bare Pt(111), ordered monolayer of the alkyne C14H26 (R-C≡CH → RCC* + ½ H2, R = dodecyl) by optB88-vdW on rev-vdW-DF2 geometries (remark: this kind of calculation missed its lab check) => packing density with the lowest energy per molecule (out of 3.75, 4.28 and 5) 3.75 molecules/nm²
GaSb (space group F-43m), under [110] uniaxial tensile stress by DFT (r2SCAN) => Young's modulus (at small strain) 89 GPa
NiCl2 on Al/Ni-terminated NiAl(110) with 5.3 preadsorbed C2H5 per nm², A = 0.94 nm² by rev-vdW-DF2 (remark: the layer rearranges into a lower form than its reference) => shortest bond from adsorbate Ni to surface Al 2.32 Å, shortest bond from adsorbate Ni to surface Ni 2.58 Å, shortest bond from adsorbate Cl to surface Ni 2.36 Å, Ni-Cl bond length within the adsorbate 2.14 Å
W diffusion along the Σ11 (113)[1-10] symmetric tilt grain boundary in bcc Mo by DFT (r2SCAN) (remark: this method missed its lab check) => activation energy including any defect formation (along [1-10]) 2.34 eV, activation energy including any defect formation (along [33-2]) 2.58 eV, activation energy in the easiest direction minus the bulk's -2.38 eV, activation energy in the easiest direction minus the bulk's, plus the segregation energy -2.36 eV